{"compound": "an adlayer of NH2 on Si-terminated tetragonal WSi2(112)", "system": "1.24 nm² cell", "method": "RPBE//rev-vdW-DF2", "remark": "not checked against measurements", "mean formation energy per adsorbate (0.8 per nm², against NH3(g) and H2(g)) [eV]": -0.76}
{"compound": "fluorine adatom layer on the NiAl(110) surface exposing both aluminum and nickel", "system": "simulation cell of 0.94 nm² in the surface plane", "method": "optB88-vdW//rev-vdW-DF2", "remark": "not checked against measurements; the surface itself rearranges; at best metastable in rev-vdW-DF2", "mean formation energy per adsorbate (12.8 per nm², against F2(g)) [eV]": -3.98}
{"compound": "an adlayer of atomic F on N/Ti-terminated TiN(100)", "system": "1.07 nm² cell", "method": "r2SCAN+rVV10//rev-vdW-DF2", "remark": "not checked against measurements; the surface itself rearranges", "mean formation energy per adsorbate (14.9 per nm², against F2(g)) [eV]": -3.83}
{"compound": "adlayer of SiH₃ on the Si termination of Mo₃Si(110)", "system": "simulation cell of 1.35 nm² in the surface plane", "method": "RPBE//rev-vdW-DF2", "remark": "not checked against measurements", "mean formation energy per adsorbate (0.7 per nm², against SiH4(g) and H2(g)) [eV]": -0.67, "mean formation energy per adsorbate (3.0 per nm², against SiH4(g) and H2(g)) [eV]": -0.66, "mean formation energy per adsorbate (3.7 per nm², against SiH4(g) and H2(g)) [eV]": -0.47, "mean formation energy per adsorbate (4.4 per nm², against SiH4(g) and H2(g)) [eV]": -0.35, "mean formation energy per adsorbate (5.9 per nm², against SiH4(g) and H2(g)) [eV]": -0.23}
{"compound": "an adlayer of CH on Si-terminated CoSi2(111)", "system": "1.12 nm² cell", "method": "rev-vdW-DF2", "remark": "not checked against measurements; the surface itself rearranges; lies above a mixture of thinner and denser layers in rev-vdW-DF2", "mean formation energy per adsorbate (3.6 per nm², against CH4(g) and H2(g)) [eV]": 1.68, "mean formation energy per adsorbate (5.4 per nm², against CH4(g) and H2(g)) [eV]": 1.58}
{"compound": "BH(ads) on Cu(111)", "system": "simulation cell of 0.9 nm² in the surface plane", "method": "RPBE//rev-vdW-DF2", "remark": "at best metastable in rev-vdW-DF2", "mean formation energy per adsorbate (17.7 per nm², against BH3(g) and H2(g)) [eV]": -0.65, "mean formation energy per adsorbate (22.2 per nm², against BH3(g) and H2(g)) [eV]": -0.46}
{"compound": "layer of Cl adatoms on the (0001) surface of Ru", "system": "simulation cell of 1.02 nm² in the surface plane", "method": "r2SCAN+rVV10//rev-vdW-DF2", "mean formation energy per adsorbate (1.0 per nm², against Cl2(g)) [eV]": -2.89, "mean formation energy per adsorbate (2.9 per nm², against Cl2(g)) [eV]": -2.90, "mean formation energy per adsorbate (3.9 per nm², against Cl2(g)) [eV]": -2.91, "mean formation energy per adsorbate (5.9 per nm², against Cl2(g)) [eV]": -2.80, "mean formation energy per adsorbate (6.9 per nm², against Cl2(g)) [eV]": -2.71, "mean formation energy per adsorbate (7.9 per nm², against Cl2(g)) [eV]": -2.58}
{"compound": "adlayer of atomic H on Al/Cu-terminated θ-CuAl2(101)", "system": "simulation cell of 1.41 nm² in the surface plane", "method": "optB88-vdW//rev-vdW-DF2", "remark": "not checked against measurements; the surface itself rearranges; lies above a mixture of thinner and denser layers in rev-vdW-DF2", "mean formation energy per adsorbate (10.7 per nm², against H2(g)) [eV]": -0.10, "mean formation energy per adsorbate (12.8 per nm², against H2(g)) [eV]": -0.11}
{"compound": "SiF adlayer on the Si/Ti-terminated C54-TiSi₂(131) surface (a < b < c)", "system": "simulation cell of 1.11 nm² in the surface plane", "method": "RPBE//rev-vdW-DF2", "remark": "not checked against measurements", "mean formation energy per adsorbate (14.5 per nm², against HF(g), SiH4(g) and H2(g)) [eV]": -0.57, "mean formation energy per adsorbate (16.3 per nm², against HF(g), SiH4(g) and H2(g)) [eV]": -0.30}
{"compound": "an adlayer of NH on Al/Ru-terminated RuAl(110)", "system": "1.01 nm² cell", "method": "optB88-vdW//rev-vdW-DF2", "remark": "not checked against measurements", "mean formation energy per adsorbate (1.0 per nm², against NH3(g) and H2(g)) [eV]": -0.60, "mean formation energy per adsorbate (3.9 per nm², against NH3(g) and H2(g)) [eV]": -0.61, "mean formation energy per adsorbate (5.9 per nm², against NH3(g) and H2(g)) [eV]": -0.56, "mean formation energy per adsorbate (7.9 per nm², against NH3(g) and H2(g)) [eV]": -0.50, "mean formation energy per adsorbate (9.9 per nm², against NH3(g) and H2(g)) [eV]": -0.43, "mean formation energy per adsorbate (11.8 per nm², against NH3(g) and H2(g)) [eV]": -0.36}
{"compound": "OH(ads) on Ir(111)", "system": "simulation cell of 1.03 nm² in the surface plane", "method": "RPBE//rev-vdW-DF2", "remark": "lies above a mixture of thinner and denser layers in rev-vdW-DF2", "mean formation energy per adsorbate (5.8 per nm², against H2O(g) and H2(g)) [eV]": 0.44, "mean formation energy per adsorbate (7.8 per nm², against H2O(g) and H2(g)) [eV]": 0.48, "mean formation energy per adsorbate (11.6 per nm², against H2O(g) and H2(g)) [eV]": 0.46, "mean formation energy per adsorbate (13.6 per nm², against H2O(g) and H2(g)) [eV]": 0.48}
{"compound": "an adlayer of CHC on Co(0001)", "system": "0.85 nm² cell", "method": "RPBE//rev-vdW-DF2", "remark": "not checked against measurements", "mean formation energy per adsorbate (1.2 per nm², against CH4(g) and H2(g)) [eV]": 3.20, "mean formation energy per adsorbate (2.4 per nm², against CH4(g) and H2(g)) [eV]": 3.23, "mean formation energy per adsorbate (3.5 per nm², against CH4(g) and H2(g)) [eV]": 3.27, "mean formation energy per adsorbate (4.7 per nm², against CH4(g) and H2(g)) [eV]": 3.33, "mean formation energy per adsorbate (5.9 per nm², against CH4(g) and H2(g)) [eV]": 3.62, "mean formation energy per adsorbate (7.1 per nm², against CH4(g) and H2(g)) [eV]": 3.77}
{"compound": "N* adlayer on Si-terminated ZrSi₂(021) (cell axes c < a < b)", "system": "simulation cell of 0.92 nm² in the surface plane", "method": "rev-vdW-DF2", "remark": "not checked against measurements; the surface itself rearranges; lies above a mixture of thinner and denser layers in rev-vdW-DF2", "mean formation energy per adsorbate (6.6 per nm², against N2(g)) [eV]": -1.01, "mean formation energy per adsorbate (8.7 per nm², against N2(g)) [eV]": -0.97, "mean formation energy per adsorbate (10.9 per nm², against N2(g)) [eV]": -1.05, "mean formation energy per adsorbate (16.4 per nm², against N2(g)) [eV]": -1.02}
{"compound": "an adlayer of Cp on Ru/Si-terminated CsCl-type RuSi(110)", "system": "1.7 nm² cell", "method": "r2SCAN+rVV10//rev-vdW-DF2", "remark": "not checked against measurements", "mean formation energy per adsorbate (0.6 per nm², against CH4(g) and H2(g)) [eV]": 5.83, "mean formation energy per adsorbate (1.2 per nm², against CH4(g) and H2(g)) [eV]": 5.80, "mean formation energy per adsorbate (1.8 per nm², against CH4(g) and H2(g)) [eV]": 5.92, "mean formation energy per adsorbate (2.4 per nm², against CH4(g) and H2(g)) [eV]": 5.94, "mean formation energy per adsorbate (2.9 per nm², against CH4(g) and H2(g)) [eV]": 6.05, "mean formation energy per adsorbate (3.5 per nm², against CH4(g) and H2(g)) [eV]": 6.16}
{"compound": "SiH-covered Si-terminated IrSi(011) (cell axes b < a < c)", "system": "simulation cell of 1.57 nm² in the surface plane", "method": "optB88-vdW//rev-vdW-DF2", "remark": "not checked against measurements; at best metastable in rev-vdW-DF2", "mean formation energy per adsorbate (5.1 per nm², against SiH4(g) and H2(g)) [eV]": -1.05, "mean formation energy per adsorbate (10.2 per nm², against SiH4(g) and H2(g)) [eV]": -0.55}
{"compound": "atomic Cl adlayer on the Mo/Si-terminated (110) surface of tetragonal MoSi₂", "system": "simulation cell of 1.25 nm² in the surface plane", "method": "optB88-vdW//rev-vdW-DF2", "remark": "not checked against measurements; at best metastable in rev-vdW-DF2", "mean formation energy per adsorbate (12.8 per nm², against Cl2(g)) [eV]": -1.30}